Calculated properties

compound & space group & method & electronic part of the relative permittivity (ε_el) & lattice contribution to the static dielectric constant & refractive index & Δn & normal-incidence reflectance below the band gap & electronic polarizability α_e [Å³ per formula unit] \\
\hline
TaAlMg2N4 & Pmn21, orthorhombic & r²SCAN & 4.75 & 4.38 & 2.18 & 0.135 & 0.138 & 13.1 \\
MnKBr3 & Pnma, orthorhombic & r2SCAN+U+rVV10 and PBEsol+U & 3.60 & 4.15 & 1.90 & 0.056 & 0.096 & 15.6 \\